We ran DFT (LDA) on the (110) InPd2Zn surface (Fm-3m) (4.4 Å thick layer) and found that its surface energy is 1.25 J/m².
When the (0001) In2Ti3 surface (R-3m) (14.6 Å thick layer) is calculated with DFT-PBEsol, the surface energy is 1.89 J/m².
When the (11-20) AlCu6 surface (R-3m) (3.9 Å thick layer) is calculated with EAM (force field), the surface energy is 1.43 J/m².
When the (010) AgInTe3Zr surface (P21/m) (8.2 Å thick layer) is calculated with hybrid DFT (HSE06) (remark: doubtful: it includes the strain energy of another functional's geometry), the surface energy is 0.30 J/m².
We ran DFT (r2SCAN) on the (101) NiPd5 surface (P4/mmm) (7.9 Å thick layer) and found that its surface energy is 1.80 J/m².
When the (100) Co2Ga2Y surface (I4/mmm) (6.0 Å thick layer) is calculated with hybrid DFT (HSE06) (remark: doubtful: it includes the strain energy of another functional's geometry), the surface energy is 2.05 J/m².
We ran PET-OMAD-S (machine-learned potential) on the (100) surface of V2AuS4 (Imm2) (7.8 Å film) and found that its surface energy is 1.15 J/m².
We ran hybrid DFT (HSE06) on the (100) LaNiRhSn2 surface (P4/nmm) (8.8 Å thick layer) (remark: doubtful: it includes the strain energy of another functional's geometry) and found that its surface energy is 1.19 J/m².
We ran DFT (r2SCAN) on the (010) Ru3TaTi2 surface (Cmmm) (13.0 Å thick layer) and found that its surface energy is 2.49 J/m².
We ran r2SCAN+rVV10 on the (11-20) surface of W2RuNi2Si4 (P3m1) (5.9 Å film) and found that its surface energy is 2.22 J/m².
We ran hybrid DFT (HSE06) on the (100) Be2O7SiY2 surface (P-421m) (10.9 Å thick layer) and found that its surface energy is 1.31 J/m².
When the (100) CuGe2IrLa surface (I-4m2) (4.2 Å thick layer) is calculated with DFT (r2SCAN), the surface energy is 1.12 J/m².
When the (110) surface of PtAu4Ag4 (I4/mmm) (12.1 Å film) is calculated with SOGGA (remark: doubtful: it includes the strain energy of another functional's geometry), the surface energy is 1.24 J/m².
When the (10-11) surface of ZrTa2Ir2Ga2 (R-3m) (7.4 Å film) is calculated with PET-OMat-S (machine-learned potential), the surface energy is 1.93 J/m².
We ran hybrid DFT (HSE06) on the (10-10) CoCuRu surface (P-3m1) (6.7 Å thick layer) (remark: doubtful: it includes the strain energy of another functional's geometry) and found that its surface energy is 2.20 J/m².
We ran DFT-PBEsol on the (100) Cd2HgS2Te surface (I-4m2) (10.8 Å thick layer) and found that its surface energy is 0.28 J/m².
When the (11-20) surface of ScInS2 (R-3m) (7.4 Å film) is calculated with LDA (VWN) (remark: doubtful: it includes the strain energy of another functional's geometry), the surface energy is 0.74 J/m².
When the (11-20) surface of NiAgCu2 (R3m) (6.6 Å film) is calculated with EAM (force field), the surface energy is 1.40 J/m².
When the (110) PPd2 surface (Fm-3m) (10.0 Å thick layer) is calculated with DFT (r2SCAN), the surface energy is 0.90 J/m².
We ran hybrid DFT (HSE06) on the (010) GeN2OTi surface (Cc) (9.0 Å thick layer) and found that its surface energy is 1.47 J/m².
When the (001) surface of InI2 (Pnna) (11.0 Å film) is calculated with hybrid DFT (HSE06), the surface energy is 0.02 J/m².
When the (110) Nb4PtTa5 surface (P4/mmm) (9.3 Å thick layer) is calculated with hybrid DFT (HSE06) (remark: doubtful: it includes the strain energy of another functional's geometry), the surface energy is 2.42 J/m².
We ran DFT-PBEsol on the (100) surface of TiSi (Cmmm) (9.0 Å film) and found that its surface energy is 1.78 J/m².
We ran hybrid DFT (HSE06) on the (110) ordered BeSe0.5Te0.5 surface (I-42d) (11.4 Å thick layer) and found that its surface energy is 0.46 J/m².
We ran MACE-MPA-0 (machine-learned potential) on the (110) Co2SiZn surface (Fm-3m) (3.9 Å thick layer) and found that its surface energy is 1.41 J/m².
When the (100) EuFeO3 surface (Pnma) (8.0 Å thick layer) is calculated with DFT-PBEsol (remark: not the ground state), the surface energy is 1.06 J/m².
We ran hybrid DFT (HSE06) on the (110) HfZn8 surface (I4/mmm) (11.7 Å thick layer) (remark: doubtful: it includes the strain energy of another functional's geometry) and found that its surface energy is 0.97 J/m².
When the (100) Ag8Al surface (I4/mmm) (4.3 Å thick layer) is calculated with PET-OMAD-S (machine-learned potential), the surface energy is 1.26 J/m².
We ran hybrid DFT (HSE06) on the (100) CuSn2 surface (Pnma) (5.3 Å thick layer) (remark: doubtful: it includes the strain energy of another functional's geometry) and found that its surface energy is 0.52 J/m².
When the (010) AgAu5 surface (Cmmm) (12.4 Å thick layer) is calculated with hybrid DFT (HSE06) (remark: doubtful: it includes the strain energy of another functional's geometry), the surface energy is 0.93 J/m².
We ran hybrid DFT (HSE06) on the (001) orthorhombic antiperovskite OSiSr3 surface (3.5 Å thick layer) and found that its surface energy is 0.68 J/m².
When the (110) CoNi4Pt5 surface (P4/mmm) (5.7 Å thick layer) is calculated with AM05 (remark: doubtful: it includes the strain energy of another functional's geometry), the surface energy is 2.72 J/m².